Simulation summary

Compound  Space group  Method  Result
Zn4Hg4SeSTe6  Cm  Stillinger-Weber (force field)  GH 17.88 GPa; VRH-averaged elastic modulus E 47.90 GPa; maximum phonon frequency at Γ (simulation cell) 323.8 cm⁻¹; ΔE_mix vs. P3m1 Zn₂Hg₂SeTe₃ and P3m1 Zn₂Hg₂STe₃ -0.342 meV/atom; νH 0.340; isotropic aggregate VP 3.264 km/s
Ga₂Al₂AsSb₃  Cm  PET-MAD-S 1.6 (machine-learned potential)  GH 30.85 GPa; VRH-averaged elastic modulus E 77.73 GPa; νH 0.260; Vickers hardness predicted by an empirical model 4.658 GPa; isotropic aggregate VP 4.458 km/s; polycrystalline shear wave velocity 2.539 km/s
K₂MgZrSeS₃  Pm  DFT (r2SCAN)  GH 29.47 GPa; VRH-averaged elastic modulus E 73.50 GPa; ΔE_mix vs. P2/m K₂MgZrS₄ and P2/m K₂MgZrSe₄ 1.682 meV/atom; νH 0.247; isotropic aggregate VP 5.229 km/s; polycrystalline shear wave velocity 3.031 km/s
Cd₃SbBr₃  Pm3̄m  SevenNet-0 (machine-learned potential)  GH 16.13 GPa; VRH-averaged elastic modulus E 43.04 GPa; elastic stiffness c11 79.65 GPa; elastic stiffness c12 24.89 GPa; elastic stiffness c44 11.16 GPa; maximum phonon frequency at Γ (simulation cell) 124.9 cm⁻¹